{"formula": "trigonal As6Ga5In", "sg": "P31m", "case": "uniaxial [11-20] strain of +3%", "xc": "PBEsol", "strain energy [meV/atom]": 6.694, "axial stress under uniaxial loading (tensile positive) [GPa]": 2.987}
{"formula": "A15 AuTa3", "sg": "Pm-3n", "case": "(001) biaxial strain, ε = -0.5%", "xc": "EAM (force field)", "strain energy [meV/atom]": 0.919, "mean in-plane stress (negative in compression) [GPa]": -1.563}
{"formula": "SrCu2O2", "sg": "I41/amd", "case": "-1.6% uniaxial strain along [110]", "xc": "r2SCAN", "strain energy [meV/atom]": 0.710, "axial stress under uniaxial loading (tensile positive) [GPa]": -0.978}
{"formula": "wurtzite TeZn", "case": "(10-10) biaxial strain, ε = +1.5%", "xc": "PBEsol", "strain energy [meV/atom]": 3.628, "mean in-plane stress (negative in compression) [GPa]": 1.367}
{"formula": "hexagonal Co3Ni2Pd", "sg": "P-6m2", "case": "(11-20) biaxial strain, ε = -1%", "xc": "EAM (force field)", "strain energy [meV/atom]": 1.810, "mean in-plane stress (negative in compression) [GPa]": -2.421}
{"formula": "CdHg5Te6", "sg": "P3m1", "case": "+0.8% uniaxial strain along [0001]", "xc": "Stillinger-Weber (force field)", "strain energy [meV/atom]": 0.326, "axial stress under uniaxial loading (tensile positive) [GPa]": 0.409}
{"formula": "tetragonal As2In4PSb", "sg": "I-4", "case": "(001) biaxial strain, ε = -1%", "xc": "GFN1-xTB (tight binding)", "strain energy [meV/atom]": 0.814, "mean in-plane stress (negative in compression) [GPa]": -0.457}
{"formula": "trigonal Ga2InN3", "sg": "P3m1", "case": "+2.4% (0001) biaxial strain, out-of-plane dimension fixed", "xc": "PBEsol+D3(BJ)", "strain energy [meV/atom]": 16.33, "mean in-plane stress (negative in compression) [GPa]": 8.177}
{"formula": "tetragonal GeSi3", "sg": "P-4m2", "case": "(001) biaxial strain, ε = -1.5%", "xc": "rSCAN", "strain energy [meV/atom]": 5.269, "mean in-plane stress (negative in compression) [GPa]": -2.772}
{"formula": "rhombohedral O12WY6", "sg": "R-3", "case": "uniaxial [0001] strain of +1.2%", "xc": "PBEsol", "strain energy [meV/atom]": 1.246, "axial stress under uniaxial loading (tensile positive) [GPa]": 2.482}
{"formula": "rhombohedral CMgN2", "sg": "R-3m", "case": "(0001) biaxial strain, ε = -1%", "xc": "r2SCAN", "strain energy [meV/atom]": 1.282, "mean in-plane stress (negative in compression) [GPa]": -1.928}
{"formula": "titanite-type CaGe2O5", "sg": "C2/c", "case": "uniaxial [010] strain of -2%", "xc": "PBEsol", "strain energy [meV/atom]": 3.459, "axial stress under uniaxial loading (tensile positive) [GPa]": -4.830}